Computed values

Crystal & Space group & Case & Method & Remark & Si 2p XPS chemical shift vs. Si on the C site (q = 0) [eV] \\
\hline
cubic C (carbon) & Fd-3m, #227 & complex of substitutional beryllium and substitutional silicon, charge 0, atom: Si with 6 C at 1.80 to 2.27 Å and 1 Be at 1.95 Å, part of the defect & PBEsol ΔSCF on r²SCAN geometries & such values missed their lab check; one k-point can split like atoms by about 0.3 eV; the frozen core may make Si's shifts 10 to 20% too large & 0.84 \\